{"compound": "SiO2-capped Si0.75Ge0.25(110) pseudomorphically strained to silicon", "system": "Si atom (bonded to 1 H at 1.51 Å, 1 O at 1.72 Å and 3 Si at 2.36 to 2.45 Å; bonded to the added H; 0.4 Å into the Si0.75Ge0.25 from the interface) at interstitial H (charge -1; 0.1 Å into the Si0.75Ge0.25 from the interface) in a stack", "method": "HSE06 ΔSCF", "remark": "atoms' shifts narrowly missed their lab check; one small model of the interface; the frozen core made Si's shifts 12% too large in test molecules", "defect-induced shift in the Si 2p binding energy of the same atom [eV]": -0.91}
{"compound": "hexagonal La2O3", "space_group": "P-3m1, #164", "system": "Si(La)–O(i) complex, charge -1, on the O site with 4 La at 2.37 to 2.45 Å, atom: Si with 4 O at 1.63 to 1.68 Å, part of the defect", "method": "PBEsol ΔSCF on r²SCAN geometries", "remark": "such values missed their lab check; the frozen core may make Si's shifts 10 to 20% too large", "ΔE_B(Si 2p) relative to Si_La (q = +1) [eV]": -0.51}
{"compound": "monoclinic HfO2(001)/amorphous SiO2 stack", "system": "Si atom (bonded to 3 O at 1.69 to 1.75 Å and 1 Hf at 2.69 Å; 1.4 Å from the defect's centre; 0.6 Å into the amorphous SiO2 from the interface) at an O vacancy (charge -1; spin moment 1 μB; 0.6 Å into the amorphous SiO2 from the interface) in a stack", "method": "r²SCAN ΔSCF on HSE06 geometries", "remark": "atoms' shifts narrowly missed their lab check; one small model of the interface; the mean of any spin-split line; the frozen core made Si's shifts 12% too large in test molecules", "defect-induced shift in the Si 2p binding energy of the same atom [eV]": -1.75}
{"compound": "Si", "system": "In(Si)–Ni(i) complex, charge +1, atom: Si with 1 Ni at 2.32 Å, 3 Si at 2.33 to 2.36 Å and 1 In at 2.73 Å, 2.3 Å from the defect", "method": "HSE06 ΔSCF on r²SCAN geometries", "remark": "such values missed their lab check; one k-point can split like atoms by about 0.3 eV; the frozen core may make Si's shifts 10 to 20% too large; less sure, as charge may have moved towards the hole", "Si 2p core-level shift relative to the perfect crystal [eV]": 0.22}
{"compound": "Si(001)–SiO2 interface", "system": "Si atom (bonded to 1 F at 1.58 Å and 3 O at 1.60 to 1.63 Å; bonded to the added F; 1.9 Å into the amorphous SiO2 from the interface) at a regular Si-Si bond with added 2 F (charge 0; 1.1 Å into the amorphous SiO2 from the interface) in a stack", "method": "r²SCAN ΔSCF on HSE06 geometries", "remark": "atoms' shifts narrowly missed their lab check; one small model of the interface; atoms move off their sites; the frozen core made Si's shifts 12% too large in test molecules", "defect-induced shift in the Si 2p binding energy of the same atom [eV]": 1.38}
{"compound": "amorphous SiO2 on an amorphous InGaZnO4 substrate", "system": "Si atom (bonded to 3 O at 1.62 to 1.65 Å and 1 Si at 2.39 Å; 1.3 Å from the defect's centre; 3.8 Å into the amorphous SiO2 from the interface) at an O vacancy (charge 0; 3.2 Å into the amorphous SiO2 from the interface) in a stack", "method": "PBEsol ΔSCF on HSE06 geometries", "remark": "atoms' shifts narrowly missed their lab check; one small model of the interface; the frozen core made Si's shifts 12% too large in test molecules", "silicon 2p binding energy minus its average over the interior of the amorphous SiO2 lacking the defect [eV]": -0.84, "initial-state contribution to the Si 2p core-level shift relative to the mean line position inside defect-free amorphous SiO2 [eV]": -0.23, "final-state contribution to the Si 2p core-level shift relative to the mean line inside defect-free amorphous SiO2 [eV]": -0.61}
{"compound": "HfO2/SiO2 on strained Si0.75Ge0.25(001) lattice-matched in plane to Si", "system": "Si atom (bonded to 1 F at 1.61 Å, 2 Ge at 2.34 to 2.35 Å and 1 Si at 2.42 Å; bonded to the added F; 0.7 Å into the Si0.75Ge0.25 from the Si0.75Ge0.25/SiO2 interface at the channel's lower face) at a Si dangling bond (backed by two Ge and one Si) with added F (charge 0; at the Si0.75Ge0.25/SiO2 interface at the channel's lower face) in a stack", "method": "PBEsol ΔSCF on HSE06 geometries", "remark": "atoms' shifts narrowly missed their lab check; one small model of the interface; the alloy is an ordered stand-in; the frozen core made Si's shifts 12% too large in test molecules", "Si 2p binding energy minus its average over interior sites of the Si0.75Ge0.25 without the defect [eV]": 0.96, "initial-state contribution to the Si 2p core-level shift relative to the mean line position inside defect-free Si0.75Ge0.25 [eV]": 0.64, "final-state shift ΔE_fin(Si 2p) relative to the defect-free Si0.75Ge0.25 interior mean [eV]": 0.32}
{"compound": "4H-SiC", "system": "Si(C)–Si(C) complex, 4H polytype, charge 0, on the C site with 4 Si at 1.89 Å and the C site with 4 Si at 1.88 to 1.90 Å, atom: Si with 4 Si at 2.14 to 2.16 Å, part of the defect", "method": "HSE06 ΔSCF on r²SCAN geometries", "remark": "such values missed their lab check; the frozen core may make Si's shifts 10 to 20% too large", "ΔE_B(Si 2p) relative to the perfect-crystal Si site average [eV]": -3.01}